Relaxed structures from a DFT study of interstitial H near the interface of orthorhombic Hf0.5Zr0.5O2(100) on amorphous Al2O3

They can include metastable forms and reference structures, such as a clean host or a free molecule. Learned potentials proposed many of the starting structures, and made any amorphous part.

A periodic cell (Al54HHf25O181Zr25, charge -1), relaxed in r2SCAN:
286
Lattice="11.3069 0 0 0.0483 11.343 0 0 0 24.4208" pbc="T T T"
O 7.112 3.943 -0.002
O 6.185 1.597 0.061
O 3.615 8.181 0.118
O 7.528 8.688 0.122
O 4.479 10.788 0.099
O 1.369 3.398 0.151
O 4.697 4.481 0.216
O 8.615 6.105 0.158
O 10.081 10.07 0.392
O 9.031 2.173 0.544
O 11.124 6.439 0.524
O 1.803 10.975 0.54
Zr 6.428 11.098 0.923
Zr 1.908 1.643 1.126
Zr 8.862 4.234 1.139
Zr 4.139 6.385 1.053
Zr 11.103 8.309 1.235
Hf 5.541 3.039 1.446
Hf 1.073 5.059 1.417
Hf 7.549 7.202 1.503
Hf 3.254 9.732 1.46
Hf 9.884 0.602 1.551
O 3.785 1.821 1.792
O 8.168 10.942 1.965
O 10.648 4.045 2.08
O 1.555 8.589 2.068
O 5.931 6.147 2.222
O 9.441 7.911 2.419
O 0.42 1.129 2.499
O 7.309 3.403 2.543
O 2.798 5.632 2.53
O 5.097 10.207 2.467
O 6.068 1.214 2.687
O 3.873 7.991 2.73
O 1.634 3.389 2.777
O 8.37 5.661 2.797
O 10.582 10.256 2.866
O 0.378 6.404 3.101
O 7.096 8.527 3.107
O 2.652 10.93 3.129
O 9.401 1.746 3.232
O 4.877 3.925 3.214
Zr 4.356 0.64 3.718
Zr 8.803 9.653 3.707
Zr 11.148 2.888 3.782
Zr 2.12 7.428 3.791
Zr 6.59 5.124 3.867
Hf 7.561 1.837 4.068
Hf 3.074 4.082 4.112
Hf 9.883 6.364 4.072
Hf 5.33 8.658 4.086
Hf 0.809 10.895 4.102
O 3.174 2.015 4.622
O 0.948 8.859 4.647
O 7.71 11.112 4.617
O 10.005 4.333 4.662
O 5.443 6.613 4.691
O 0.15 1.276 5.138
O 2.416 5.822 5.131
O 9.219 8.092 5.091
O 4.69 10.393 5.123
O 6.944 3.525 5.182
O 5.803 1.304 5.367
O 1.315 3.549 5.41
O 8.097 5.83 5.383
O 3.56 8.129 5.378
O 10.365 10.37 5.432
O 8.839 2.015 5.832
O 4.353 4.288 5.837
O 11.13 6.561 5.813
O 6.627 8.85 5.801
O 2.088 11.079 5.841
Zr 1.956 1.787 6.415
Zr 8.753 4.082 6.419
Zr 4.234 6.367 6.412
Zr 11.012 8.632 6.407
Zr 6.512 10.905 6.393
Hf 9.988 0.615 6.727
Hf 5.501 2.875 6.749
Hf 0.971 5.145 6.73
Hf 7.772 7.422 6.714
Hf 3.267 9.697 6.746
O 6.091 6.25 7.246
O 3.791 1.714 7.299
O 10.592 3.977 7.299
O 1.547 8.575 7.288
O 8.324 10.817 7.3
O 0.463 1.109 7.748
O 2.742 5.656 7.715
O 7.267 3.411 7.766
O 9.531 7.948 7.766
O 5.059 10.2 7.803
O 6.151 1.157 8.039
O 8.464 5.671 7.996
O 3.914 7.953 7.996
O 10.656 10.202 8.028
O 1.621 3.39 8.066
O 7.169 8.507 8.446
O 9.407 1.767 8.485
O 4.905 3.975 8.496
O 0.383 6.283 8.454
O 2.695 10.804 8.502
Zr 6.639 5.167 9.027
Zr 2.135 7.382 9.015
Zr 4.4 0.579 9.064
Zr 11.113 2.872 9.068
Zr 8.843 9.72 9.091
Hf 0.827 10.828 9.302
Hf 7.613 1.864 9.423
Hf 3.111 3.999 9.382
Hf 9.892 6.399 9.364
Hf 5.393 8.587 9.41
O 5.376 6.539 9.827
O 3.192 1.96 9.947
O 0.938 8.81 9.904
O 7.703 11.184 9.945
O 10.068 4.373 10
O 2.458 5.725 10.249
O 0.191 1.202 10.322
O 7.035 3.602 10.356
O 9.313 8.126 10.421
O 4.738 10.335 10.509
O 8.071 5.913 10.565
O 10.33 10.45 10.615
O 5.741 1.359 10.742
O 1.316 3.48 10.743
O 3.524 8.066 10.651
O 6.796 8.902 10.983
O 8.891 2.031 11.159
O 4.379 4.222 11.24
O 11.14 6.613 11.175
O 2.087 10.913 11.194
Zr 1.879 1.552 11.561
Zr 4.121 6.284 11.644
Zr 11.071 8.765 11.645
Zr 8.622 4.185 11.684
Zr 6.528 10.869 11.725
Hf 0.813 5.061 11.905
Hf 7.892 7.458 11.991
Hf 3.387 9.536 12.119
Hf 10.007 0.634 12.158
Hf 5.332 2.731 12.258
O 5.93 6.885 12.338
O 8.471 10.647 12.582
O 10.465 4.137 12.664
O 2.373 5.909 12.744
O 3.433 1.953 12.787
O 1.491 8.532 12.794
O 0.383 1.637 12.953
O 7.09 3.413 12.982
O 8.324 5.742 13.119
O 9.696 8.076 13.125
O 11.069 10.35 13.145
O 5.191 9.801 13.164
O 6.191 0.905 13.257
O 3.813 7.704 13.37
O 9.405 2.013 13.888
O 1.38 3.858 13.931
Al 5.625 7.843 13.895
O 7.403 8.364 13.865
O 2.84 10.446 13.89
Al 10.959 2.989 13.962
Al 8.809 9.583 14.04
O 4.418 3.803 14.148
Al 2.128 7.159 14.053
Al 2.904 2.888 14.216
Al 1.172 9.902 14.224
Al 7.884 2.724 14.388
O 0.34 6.366 14.451
Al 10.201 7.34 14.74
Al 7.686 5.764 14.771
O 5.941 6.097 14.752
Al 6.494 0.306 14.912
Al 4.181 9.979 15.019
O 8.168 10.845 15.135
Al 4.498 5.196 15.199
O 1.637 8.416 15.292
O 8.071 4.158 15.42
Al 0.986 4.967 15.412
O 2.776 5.821 15.358
O 10.118 9.017 15.391
O 6.927 1.87 15.547
O 5.108 8.467 15.478
O 2.357 2.057 15.557
O 10.802 3.905 15.586
O 8.96 6.583 15.741
O 0.755 10.957 15.661
O 4.994 0.019 15.769
H 6.663 9.888 16.288
Al 1.695 0.847 16.524
O 3.187 10.016 16.532
Al 9.362 4.051 16.645
Al 10.986 9.959 16.632
Al 6.25 8.379 16.917
Al 8.143 10.311 16.892
O 4.486 4.92 16.951
Al 2.227 8.659 16.961
Al 7.33 2.046 17.228
O 9.092 2.382 17.227
O 1.194 5.216 17.234
O 6.678 6.561 17.376
Al 2.951 5.672 17.476
O 8.056 8.63 17.48
O 9.798 10.915 17.469
Al 4.361 11.017 17.498
O 0.496 1.379 17.747
Al 8.575 6.909 17.715
O 7.374 0.374 17.8
O 3.056 7.388 17.806
O 0.718 9.155 17.834
O 2.817 0.661 17.894
Al 5.996 4.955 17.889
O 6.472 3.282 17.989
O 8.931 5.086 18.007
O 5.241 9.396 17.955
Al 10.118 1.231 18.101
O 10.365 7.095 18.305
Al 0.26 5.817 18.634
O 5.092 0.333 18.984
Al 1.652 1.075 19.191
O 3.101 5.332 19.299
Al 0.051 8.31 19.328
Al 6.901 0.091 19.479
O 1.217 6.969 19.558
Al 4.96 9.194 19.629
O 10.136 2.032 19.733
O 5.862 4.995 19.657
O 7.977 6.813 19.747
O 1.642 2.823 19.764
O 10.832 4.679 19.762
Al 3.047 7.232 19.78
O 4.956 7.471 19.925
O 3.192 9.192 19.877
Al 9.03 5.128 19.956
O 0.537 11.19 20.019
O 8.679 0.106 20.199
Al 3.023 3.87 20.238
O 9.846 8.888 20.159
O 4.43 2.844 20.283
O 8.124 3.68 20.326
Al 4.466 1.09 20.432
O 6.767 1.633 20.377
Al 0.024 3.131 20.39
Al 6.261 3.394 20.365
Al 6.305 6.489 20.36
O 6.37 10 20.352
O 2.783 0.542 20.531
Al 8.559 1.93 20.657
Al 10.231 10.589 20.674
Al 2.044 10.245 20.772
O 0.83 8.931 20.999
Al 8.905 7.694 21.146
O 9.328 5.984 21.568
O 3.038 7.157 21.836
O 2.487 4.277 21.938
O 5.018 0.312 21.973
O 7.747 8.725 22.047
O 0.164 2.717 22.109
O 6.437 6.278 22.094
Al 6.336 10.296 22.097
O 6.162 3.561 22.218
O 8.686 2.063 22.433
Al 0.269 8.099 22.422
O 2.779 10.101 22.442
O 10.305 10.553 22.432
O 0.461 6.339 22.46
O 5.297 8.907 22.581
Al 2.121 5.885 22.653
Al 3.591 8.552 22.808
Al 1.747 2.957 22.897
O 9.864 7.976 22.92
Al 3.65 0.148 23.096
Al 6.594 7.795 23.127
Al 7.175 2.511 23.292
Al 10.054 5.988 23.291
O 2.712 1.594 23.386
Al 10.15 2.449 23.437
Al 6.042 4.994 23.386
Al 8.858 9.582 23.411
O 7.433 10.87 23.398
O 10.033 4.213 23.774
O 0.818 8.92 23.847
Al 0.255 10.665 23.826
O 11.15 1.082 24.23
O 5.913 6.692 24.341
O 2.416 5.826 24.384

A periodic cell (Al54HHf25O181Zr25, charge -1), relaxed in r2SCAN:
286
Lattice="11.3069 0 0 0.0483 11.343 0 0 0 24.4208" pbc="T T T"
O 7.115 3.947 0.001
O 6.2 1.593 0.062
O 1.375 3.405 0.142
O 8.613 6.117 0.147
O 3.621 8.183 0.109
O 7.506 8.707 0.133
O 4.482 10.79 0.093
O 4.697 4.479 0.21
O 10.087 10.077 0.387
O 9.025 2.177 0.52
O 11.125 6.436 0.512
O 1.808 10.978 0.533
Zr 6.434 11.088 0.918
Zr 4.14 6.385 1.045
Zr 1.911 1.649 1.119
Zr 8.866 4.244 1.129
Zr 11.106 8.307 1.216
Hf 5.546 3.035 1.44
Hf 1.076 5.06 1.409
Hf 9.887 0.609 1.543
Hf 7.548 7.207 1.5
Hf 3.257 9.731 1.453
O 3.788 1.819 1.787
O 8.172 10.948 1.963
O 10.651 4.038 2.067
O 1.554 8.586 2.058
O 5.931 6.154 2.22
O 9.445 7.914 2.409
O 0.423 1.131 2.491
O 7.313 3.403 2.538
O 2.801 5.63 2.521
O 5.099 10.202 2.462
O 6.069 1.212 2.687
O 3.872 7.991 2.725
O 1.637 3.388 2.769
O 8.373 5.662 2.787
O 10.582 10.264 2.862
O 0.38 6.398 3.093
O 7.101 8.528 3.108
O 2.654 10.926 3.124
O 9.402 1.75 3.221
O 4.88 3.925 3.206
Zr 4.358 0.635 3.713
Zr 8.809 9.654 3.703
Zr 11.152 2.886 3.775
Zr 2.119 7.425 3.783
Zr 6.594 5.122 3.858
Hf 7.563 1.833 4.062
Hf 3.078 4.078 4.104
Hf 9.885 6.364 4.065
Hf 5.33 8.652 4.082
Hf 0.812 10.892 4.095
O 3.178 2.012 4.615
O 0.948 8.855 4.64
O 7.716 11.109 4.62
O 10.007 4.332 4.653
O 5.443 6.609 4.687
O 0.151 1.272 5.128
O 2.418 5.817 5.122
O 9.22 8.09 5.085
O 4.692 10.387 5.119
O 6.945 3.521 5.174
O 5.806 1.297 5.367
O 1.317 3.544 5.401
O 8.098 5.827 5.374
O 3.559 8.124 5.375
O 10.367 10.365 5.432
O 8.843 2.011 5.826
O 4.353 4.282 5.832
O 11.133 6.558 5.805
O 6.626 8.845 5.802
O 2.091 11.074 5.834
Zr 1.958 1.781 6.407
Zr 8.754 4.077 6.411
Zr 4.234 6.361 6.407
Zr 11.012 8.626 6.404
Zr 6.512 10.899 6.393
Hf 9.986 0.608 6.724
Hf 5.501 2.867 6.744
Hf 0.972 5.138 6.721
Hf 7.771 7.416 6.708
Hf 3.269 9.693 6.741
O 6.092 6.243 7.239
O 3.792 1.704 7.294
O 10.593 3.971 7.293
O 1.547 8.573 7.286
O 8.319 10.815 7.31
O 0.461 1.101 7.735
O 2.741 5.653 7.708
O 7.267 3.402 7.756
O 9.529 7.942 7.758
O 5.058 10.194 7.802
O 6.151 1.148 8.045
O 8.464 5.661 7.984
O 3.913 7.949 7.995
O 10.652 10.195 8.034
O 1.622 3.381 8.056
O 0.384 6.28 8.442
O 9.407 1.759 8.483
O 4.903 3.967 8.488
O 7.168 8.498 8.451
O 2.692 10.798 8.496
Zr 6.638 5.153 9.015
Zr 2.13 7.379 9.011
Zr 4.396 0.573 9.065
Zr 11.117 2.859 9.061
Zr 8.845 9.712 9.096
Hf 0.83 10.816 9.299
Hf 7.618 1.845 9.425
Hf 3.109 3.989 9.375
Hf 9.895 6.387 9.35
Hf 5.393 8.576 9.41
O 5.376 6.53 9.814
O 3.188 1.954 9.942
O 0.932 8.806 9.903
O 10.072 4.36 9.994
O 7.71 11.172 9.978
O 2.45 5.717 10.242
O 0.198 1.187 10.304
O 7.039 3.583 10.343
O 9.315 8.108 10.407
O 8.072 5.889 10.543
O 4.744 10.323 10.514
O 3.522 8.053 10.649
O 10.296 10.444 10.636
O 5.737 1.345 10.744
O 1.312 3.471 10.735
O 6.811 8.902 11
O 8.897 2.008 11.17
O 4.379 4.215 11.223
O 11.142 6.603 11.158
O 2.103 10.905 11.179
Zr 1.861 1.54 11.556
Zr 4.112 6.266 11.636
Zr 8.626 4.156 11.671
Zr 11.07 8.764 11.657
Zr 6.514 10.863 11.734
Hf 0.806 5.06 11.888
Hf 7.896 7.422 11.956
Hf 3.37 9.523 12.117
Hf 9.997 0.605 12.209
Hf 5.321 2.724 12.25
O 5.916 6.86 12.316
O 10.47 4.136 12.66
O 2.373 5.873 12.749
O 8.447 10.661 12.736
O 3.419 1.959 12.764
O 1.503 8.503 12.78
O 0.364 1.653 12.95
O 7.087 3.381 12.967
O 8.309 5.708 13.09
O 9.679 8.063 13.103
O 11.155 10.371 13.098
O 5.2 9.769 13.162
O 6.132 0.896 13.268
O 3.81 7.686 13.385
O 9.396 2.023 13.918
Al 5.605 7.826 13.871
O 7.398 8.21 13.87
O 2.849 10.434 13.886
Al 10.946 3.003 13.974
O 1.373 3.825 13.999
Al 2.124 7.146 14.044
O 4.42 3.787 14.133
Al 8.676 9.497 14.129
Al 2.907 2.864 14.215
Al 1.175 9.901 14.262
Al 7.885 2.77 14.403
O 0.334 6.371 14.435
Al 7.651 5.845 14.727
Al 10.214 7.37 14.734
O 5.888 6.118 14.762
Al 6.47 0.324 14.913
Al 4.202 9.997 15.006
Al 4.474 5.167 15.196
O 1.64 8.394 15.284
O 10.112 9.075 15.315
O 7.811 10.523 15.321
O 7.978 4.228 15.4
Al 0.962 4.981 15.416
O 2.767 5.816 15.358
O 2.479 1.953 15.538
O 5.202 8.538 15.462
O 7.013 1.832 15.558
O 10.743 3.965 15.58
O 8.967 6.586 15.737
O 0.798 10.913 15.709
O 5.095 11.326 15.823
Al 1.728 0.821 16.529
O 3.222 9.997 16.509
Al 9.282 4.204 16.606
Al 10.908 10.004 16.718
O 4.442 4.859 16.946
Al 2.22 8.675 16.945
O 9.818 0.072 17.042
Al 6.042 8.157 16.973
Al 8.403 10.287 17.041
O 1.175 5.238 17.231
Al 7.355 1.998 17.257
O 9.038 2.577 17.271
O 7.736 8.622 17.279
O 6.582 6.465 17.405
Al 2.935 5.675 17.47
Al 4.364 11.001 17.507
O 0.61 1.558 17.729
Al 8.5 6.967 17.72
O 7.391 0.289 17.812
O 3.095 7.398 17.766
H 9.721 9.372 17.754
O 2.822 0.606 17.921
Al 5.941 4.851 17.905
O 0.779 9.208 17.851
O 5.269 9.408 17.924
Al 10.218 1.49 17.972
O 6.401 3.182 18.007
O 8.851 5.162 18.018
O 10.326 7.117 18.297
Al 0.238 5.853 18.622
O 5.095 0.287 19.014
Al 1.674 1.117 19.197
O 3.104 5.356 19.297
Al 11.335 8.352 19.281
Al 6.923 0.076 19.498
O 1.214 7.01 19.511
Al 4.976 9.231 19.613
O 10.165 2.066 19.699
O 10.817 4.702 19.738
O 5.861 4.973 19.669
O 7.942 6.881 19.727
O 1.665 2.859 19.795
Al 3.046 7.262 19.76
Al 9.013 5.146 19.931
O 4.958 7.492 19.882
O 3.21 9.216 19.859
O 0.549 11.219 19.991
O 8.702 0.106 20.203
O 9.85 8.896 20.195
O 4.439 2.845 20.295
O 8.13 3.682 20.306
Al 3.047 3.897 20.25
Al 6.284 6.492 20.342
Al 4.473 1.091 20.44
O 6.787 1.624 20.375
Al 0.036 3.168 20.388
Al 6.273 3.378 20.382
O 6.406 9.978 20.356
O 2.786 0.569 20.548
Al 8.587 1.933 20.631
Al 2.051 10.265 20.75
Al 10.258 10.61 20.671
O 0.836 8.958 20.977
Al 8.888 7.711 21.142
O 9.304 6.001 21.545
O 3.035 7.175 21.817
O 2.508 4.302 21.947
O 5.031 0.305 21.97
O 0.177 2.741 22.104
O 6.416 6.281 22.079
O 7.746 8.728 22.067
Al 6.348 10.29 22.099
O 6.187 3.547 22.226
O 8.712 2.071 22.41
O 0.455 6.358 22.434
Al 0.26 8.124 22.395
O 2.781 10.111 22.43
O 10.327 10.56 22.429
Al 2.116 5.909 22.645
O 5.296 8.909 22.574
Al 3.587 8.563 22.799
Al 1.765 2.971 22.889
O 9.863 7.98 22.93
Al 3.655 0.152 23.089
Al 6.584 7.794 23.126
Al 7.213 2.503 23.305
Al 10.05 6.003 23.277
O 2.724 1.603 23.384
Al 10.164 2.461 23.425
Al 6.044 4.988 23.378
Al 8.862 9.589 23.413
O 7.447 10.88 23.392
O 10.03 4.225 23.759
O 0.823 8.922 23.832
Al 0.267 10.671 23.822
O 11.158 1.093 24.226
O 5.918 6.685 24.335
O 2.412 5.84 24.375

A periodic cell (Al54HHf25O181Zr25, net moment 1 μB), relaxed in r2SCAN:
286
Lattice="11.3069 0 0 0.0483 11.343 0 0 0 24.4208" pbc="T T T"
O 7.112 3.959 0.023
O 6.193 1.596 0.075
O 3.617 8.182 0.109
O 7.524 8.693 0.11
O 4.488 10.775 0.09
O 1.383 3.406 0.154
O 4.693 4.481 0.214
O 8.621 6.118 0.15
O 10.081 10.077 0.378
O 8.995 2.175 0.503
O 11.129 6.451 0.505
O 1.815 10.985 0.52
Zr 6.424 11.101 0.937
Zr 4.141 6.387 1.05
Zr 1.911 1.649 1.132
Zr 8.865 4.248 1.141
Zr 11.103 8.318 1.232
Hf 1.075 5.067 1.411
Hf 9.877 0.614 1.546
Hf 5.54 3.042 1.451
Hf 7.551 7.212 1.5
Hf 3.255 9.733 1.459
O 3.789 1.82 1.792
O 8.17 10.945 1.96
O 10.653 4.039 2.065
O 1.554 8.596 2.062
O 5.933 6.159 2.217
O 9.442 7.918 2.413
O 0.417 1.133 2.492
O 7.311 3.408 2.549
O 2.797 5.637 2.521
O 5.095 10.211 2.465
O 6.068 1.215 2.692
O 3.871 7.996 2.726
O 1.634 3.393 2.775
O 8.373 5.668 2.788
O 10.579 10.266 2.857
O 0.375 6.409 3.089
O 7.097 8.535 3.103
O 2.649 10.936 3.12
O 9.396 1.757 3.216
O 4.877 3.933 3.211
Zr 4.355 0.64 3.721
Zr 8.806 9.657 3.708
Zr 11.15 2.89 3.78
Zr 2.119 7.429 3.787
Zr 6.593 5.128 3.862
Hf 7.56 1.842 4.071
Hf 3.074 4.084 4.11
Hf 9.884 6.369 4.07
Hf 5.33 8.655 4.086
Hf 0.808 10.896 4.098
O 3.174 2.018 4.619
O 0.946 8.859 4.642
O 7.716 11.115 4.619
O 10.004 4.336 4.654
O 5.44 6.614 4.689
O 0.149 1.277 5.131
O 2.414 5.823 5.127
O 9.219 8.095 5.089
O 4.69 10.391 5.122
O 6.941 3.53 5.184
O 5.804 1.304 5.367
O 1.313 3.55 5.405
O 8.096 5.833 5.376
O 3.557 8.128 5.379
O 10.366 10.37 5.432
O 8.842 2.017 5.829
O 4.349 4.287 5.836
O 11.13 6.562 5.809
O 6.627 8.849 5.802
O 2.089 11.078 5.836
Zr 1.954 1.786 6.41
Zr 8.752 4.084 6.415
Zr 4.231 6.365 6.41
Zr 11.012 8.631 6.405
Zr 6.512 10.904 6.392
Hf 9.985 0.613 6.727
Hf 5.5 2.875 6.746
Hf 0.968 5.143 6.726
Hf 7.772 7.421 6.712
Hf 3.265 9.696 6.744
O 6.089 6.251 7.244
O 3.792 1.707 7.294
O 10.59 3.976 7.297
O 1.544 8.577 7.291
O 8.323 10.814 7.308
O 0.461 1.106 7.744
O 2.738 5.655 7.715
O 7.268 3.407 7.769
O 9.531 7.947 7.768
O 5.057 10.198 7.803
O 6.154 1.151 8.036
O 8.462 5.67 7.987
O 3.91 7.954 8.002
O 10.656 10.199 8.036
O 1.618 3.386 8.059
O 9.406 1.761 8.487
O 4.9 3.975 8.488
O 0.381 6.284 8.453
O 7.171 8.504 8.454
O 2.691 10.801 8.503
Zr 6.633 5.161 9.017
Zr 2.128 7.386 9.017
Zr 4.395 0.582 9.053
Zr 11.114 2.864 9.062
Zr 8.851 9.711 9.089
Hf 0.829 10.818 9.306
Hf 7.611 1.856 9.421
Hf 3.102 4.012 9.37
Hf 9.891 6.392 9.357
Hf 5.394 8.581 9.407
O 5.374 6.537 9.82
O 3.192 1.97 9.936
O 0.934 8.809 9.92
O 10.055 4.363 9.988
O 7.717 11.176 9.969
O 2.447 5.734 10.249
O 0.192 1.19 10.319
O 7.01 3.586 10.364
O 9.312 8.113 10.429
O 8.063 5.896 10.546
O 4.749 10.332 10.516
O 10.308 10.436 10.639
O 5.74 1.349 10.716
O 1.305 3.488 10.74
O 3.532 8.066 10.667
O 6.8 8.897 11.006
O 8.887 2.016 11.173
O 4.368 4.232 11.217
O 11.126 6.603 11.186
O 2.115 10.92 11.193
Zr 1.881 1.561 11.545
Zr 4.119 6.276 11.639
Zr 8.627 4.17 11.66
Zr 11.063 8.755 11.668
Zr 6.529 10.866 11.709
Hf 0.807 5.064 11.924
Hf 7.902 7.427 11.975
Hf 3.399 9.547 12.111
Hf 10.013 0.616 12.177
Hf 5.345 2.744 12.21
O 5.92 6.85 12.337
O 10.455 4.111 12.66
O 2.389 5.913 12.744
O 8.455 10.679 12.711
O 3.436 1.974 12.766
O 1.524 8.541 12.781
O 0.39 1.635 12.953
O 7.099 3.4 12.977
O 8.321 5.714 13.097
O 11.13 10.365 13.118
O 6.122 0.928 13.218
O 9.703 8.087 13.176
O 5.21 9.805 13.191
O 3.823 7.72 13.44
O 7.389 8.272 13.831
O 9.421 1.975 13.926
O 1.376 3.863 13.92
Al 5.633 7.816 13.888
O 2.874 10.463 13.896
Al 10.964 2.978 13.957
Al 2.115 7.17 14.034
O 4.423 3.821 14.122
Al 8.683 9.511 14.093
Al 2.91 2.908 14.188
Al 1.208 9.938 14.194
Al 7.912 2.739 14.374
O 0.336 6.347 14.378
Al 7.685 5.763 14.74
O 5.932 6.102 14.79
Al 10.249 7.382 14.834
Al 6.4 0.348 14.85
Al 4.22 9.963 14.999
Al 4.481 5.189 15.192
O 1.567 8.435 15.277
O 7.774 10.567 15.269
O 8.085 4.162 15.42
Al 0.975 4.972 15.395
O 2.761 5.833 15.365
O 10.016 9.12 15.421
O 6.981 1.836 15.511
O 5.276 8.541 15.489
O 2.391 2.116 15.569
O 10.803 3.891 15.589
O 0.786 11.001 15.638
O 8.893 6.635 15.739
O 5.061 11.336 15.809
Al 1.677 0.919 16.508
O 3.236 9.94 16.515
Al 11.024 10.004 16.599
Al 9.366 4.014 16.653
H 10.996 7.203 16.673
O 4.452 4.888 16.944
Al 2.207 8.645 16.94
Al 6.114 8.164 16.995
Al 8.224 10.316 16.959
Al 7.322 1.999 17.204
O 1.178 5.208 17.232
O 9.074 2.352 17.266
O 7.853 8.645 17.343
O 6.634 6.472 17.43
Al 2.93 5.665 17.464
O 9.821 10.934 17.463
Al 4.339 11.002 17.491
O 0.484 1.418 17.741
Al 8.517 6.889 17.676
O 7.309 0.305 17.763
O 3.085 7.388 17.767
O 0.725 9.195 17.822
O 2.789 0.63 17.863
O 6.442 3.224 17.943
Al 5.935 4.866 17.91
O 5.334 9.427 17.922
O 8.975 5.095 17.992
Al 10.126 1.242 18.173
O 10.335 7.156 18.267
Al 0.242 5.837 18.613
O 5.056 0.293 19.007
Al 1.645 1.092 19.176
O 3.104 5.352 19.294
Al 0.072 8.366 19.328
Al 6.891 0.102 19.474
O 1.216 7.006 19.494
Al 4.988 9.237 19.608
O 1.657 2.848 19.745
O 5.851 4.965 19.672
O 7.984 6.826 19.709
O 10.17 2.093 19.764
O 10.841 4.726 19.774
Al 3.063 7.248 19.761
O 3.21 9.212 19.834
O 4.985 7.495 19.863
Al 9.029 5.136 19.959
O 0.525 11.192 19.978
O 8.726 0.154 20.083
O 9.84 8.909 20.132
Al 3.037 3.886 20.237
O 4.434 2.842 20.302
O 8.112 3.695 20.309
Al 6.305 6.482 20.34
Al 4.444 1.089 20.444
O 6.78 1.634 20.363
Al 0.06 3.184 20.409
Al 6.258 3.387 20.436
O 6.408 10.009 20.355
O 2.76 0.558 20.516
Al 8.573 1.962 20.643
Al 10.234 10.609 20.663
Al 2.057 10.255 20.753
O 0.836 8.945 20.981
Al 8.911 7.708 21.146
O 9.313 5.995 21.56
O 3.04 7.174 21.802
O 2.502 4.295 21.93
O 5.005 0.305 21.965
O 7.745 8.721 22.038
O 0.196 2.745 22.116
O 6.426 6.27 22.073
Al 6.327 10.301 22.104
O 6.197 3.536 22.256
O 8.714 2.068 22.41
O 0.465 6.351 22.433
Al 0.277 8.111 22.414
O 2.786 10.104 22.419
O 10.301 10.572 22.414
Al 2.127 5.902 22.641
O 5.297 8.9 22.558
Al 3.594 8.557 22.802
Al 1.777 2.977 22.907
O 9.869 7.99 22.891
Al 3.645 0.146 23.108
Al 6.593 7.789 23.114
Al 10.057 5.998 23.29
O 2.728 1.604 23.382
Al 7.243 2.502 23.354
Al 10.169 2.462 23.426
Al 6.045 4.99 23.394
Al 8.851 9.591 23.408
O 7.437 10.879 23.384
O 10.034 4.222 23.766
O 0.821 8.935 23.834
Al 0.254 10.678 23.822
O 11.148 1.095 24.23
O 5.916 6.688 24.327
O 2.416 5.837 24.369
